Computed values

Li3BaTa4O12 (Im-3), neutral Ta-on-Li antisite defect (TaLi), calculated in a cell of 40 atoms by PBEsol -> density of states N(E) averaged over approximately E_F ± 0.4 eV 0.309 states/eV per atom
Cs2SeF4Cl2 (I4/m), O incorporated on the Cl sublattice (OCl), 1 of 8 replaced by r2SCAN -> total magnetic moment per cell 1 μB, maximum spin magnetic moment on a single atom 0.318 μB
Ta4Pt5Ge5 (P1), Sn incorporated on the Ge sublattice (SnGe) (9-fold site), 1 of 10 replaced by HSE06 (remark: doubtful: it includes the strain energy of another functional's geometry) -> substitutional energy 0.1 eV
In4HgTe3 (P2/c) by PBEsol -> elastic-constant Debye temperature T_D 136.9 K